Sr2PtH4 (I4/mmm), biaxially strained by +2% in the (001) plane / r²SCAN+D3(BJ) / energy relative to the unstrained cell: 3.476 meV/atom / mean in-plane stress, positive in tension: 1.886 GPa
InAl3Ga2N6 (Cm), under biaxial strain of +3% in the (001) plane, other dimensions fixed / r²SCAN / energy relative to the unstrained cell: 29.08 meV/atom / mean in-plane stress, positive in tension: 12.69 GPa
lithium iodide (P-3m1), uniaxially strained by +0.5% along [1-100] / rVV10 / energy relative to the unstrained cell: 0.027 meV/atom / uniaxial stress, positive in tension: 0.053 GPa
cubic barium fluoride, under biaxial strain of +1.6% in the (110) plane, other dimensions fixed / optB88-vdW / energy relative to the unstrained cell: 3.396 meV/atom / mean in-plane stress, positive in tension: 2.029 GPa
CsBi2F7 (Cmmm), uniaxially strained by +1.5% along [001], zero transverse strain / SOGGA / energy relative to the unstrained cell: 1.341 meV/atom / uniaxial stress, positive in tension: 2.059 GPa
Mg2ZnCdSe4 (Cm), under biaxial strain of +3% in the (010) plane, other dimensions fixed / PBEsol / energy relative to the unstrained cell: 16.20 meV/atom / mean in-plane stress, positive in tension: 3.177 GPa
ordered In0.8Ga0.2Sb (Imm2), under biaxial strain of +2.4% in the (001) plane, other dimensions fixed / LDA / energy relative to the unstrained cell: 11.65 meV/atom / mean in-plane stress, positive in tension: 2.272 GPa
Rb2OsO2F4 (C2/m), [010]–[100] shear strain: +2.25% / SevenNet-l3i5 (machine-learned potential) / energy relative to the unstrained cell: 0.300 meV/atom / shear stress: 0.246 GPa
ordered Ga0.75Al0.25P (R3m), uniaxially strained by -2.4% along [0001], zero transverse strain / r²SCAN / energy relative to the unstrained cell: 7.282 meV/atom / uniaxial stress, positive in tension: -4.674 GPa
4H-silicon carbide, biaxially strained by -3.6% in the (0001) plane / EDIP (force field) / energy relative to the unstrained cell: 45.11 meV/atom / mean in-plane stress, positive in tension: -20.24 GPa
magnesium silicide (Fm-3m), biaxially strained by +1% in the (110) plane / WC / energy relative to the unstrained cell: 1.630 meV/atom / mean in-plane stress, positive in tension: 1.267 GPa
In3Al2Sb2As3 (R3m), -1% uniaxial strain along [1-100] / r²SCAN / energy relative to the unstrained cell: 0.661 meV/atom / uniaxial stress, positive in tension: -0.754 GPa
LaAuSe2 (Pnnm), -4.5% biaxial strain in the (010) plane, other dimensions held / optB88-vdW / energy relative to the unstrained cell: 35.51 meV/atom / mean in-plane stress, positive in tension: -4.853 GPa
RbPtO6Cl (P312), uniaxially strained by +1% along [0001] / r²SCAN / energy relative to the unstrained cell: 0.302 meV/atom / uniaxial stress, positive in tension: 0.644 GPa
Sn5GeSi4C2 (Cm), -1% biaxial strain in the (001) plane / r²SCAN / energy relative to the unstrained cell: 2.712 meV/atom / mean in-plane stress, positive in tension: -2.019 GPa
ZnHgSeTe (P3m1), biaxially strained by -3% in the (001) plane / PBEsol / energy relative to the unstrained cell: 14.18 meV/atom / mean in-plane stress, positive in tension: -2.755 GPa
ordered Sc0.5Al0.5N (P-4m2), biaxially strained by +2% in the (001) plane / PBEsol / energy relative to the unstrained cell: 4.865 meV/atom / mean in-plane stress, positive in tension: 3.091 GPa
CsKBrI (R3m), uniaxially strained by +2% along [0001], zero transverse strain / PBEsol+D3 / energy relative to the unstrained cell: 1.208 meV/atom / uniaxial stress, positive in tension: 0.442 GPa
Mg2Zn2S3Te (R3m), +1.5% biaxial strain in the (0001) plane / BLYP / energy relative to the unstrained cell: 3.408 meV/atom / mean in-plane stress, positive in tension: 1.393 GPa
ordered Ge0.25Si0.75 (P3m1), biaxially strained by -1.2% in the (0001) plane / PET-OMAD-S (machine-learned potential) / energy relative to the unstrained cell: 3.560 meV/atom / mean in-plane stress, positive in tension: -2.355 GPa
tetragonal rutile stannic oxide, under biaxial strain of +3% in the (100) plane, other dimensions fixed / PET-OMAD-S+D3(BJ) (machine-learned potential) / energy relative to the unstrained cell: 28.55 meV/atom / mean in-plane stress, positive in tension: 11.88 GPa
ScAg3As2O8 (C2/m), +2% uniaxial strain along [010] / MACE-MPA-0 (machine-learned potential) / energy relative to the unstrained cell: 1.505 meV/atom / uniaxial stress, positive in tension: 1.732 GPa
delafossite AgAlO2 (R-3m), -1% biaxial strain in the (0001) plane / LAK / energy relative to the unstrained cell: 3.064 meV/atom / mean in-plane stress, positive in tension: -4.022 GPa
MgCdSi2P4 (I-4), +1.2% biaxial strain in the (001) plane / PBEsol / energy relative to the unstrained cell: 1.610 meV/atom / mean in-plane stress, positive in tension: 1.020 GPa